cubic CaF2 (calcium fluoride) in Fm-3m, V_{F}–Na_{Ca} complex, charge 0, atom: Ca with 7 F at 2.27 to 2.33 Å, 2.5 Å from the defect | PBEsol ΔSCF on r²SCAN geometries (remark: such values missed their lab check, which had only other elements) | ΔBE(Ca 2p) vs. defect-free bulk -0.01 eV
wurtzite gallium nitride in P63mc, Ga_{i}–Ca_{Ga} complex, charge 0, atom: Ca with 4 N at 2.21 to 2.26 Å, part of the defect | HSE06 ΔSCF on r²SCAN geometries (remark: such values missed their lab check, which had only other elements) | Ca 2p core-level shift with respect to Ca_Ga in the -1 charge state 0.73 eV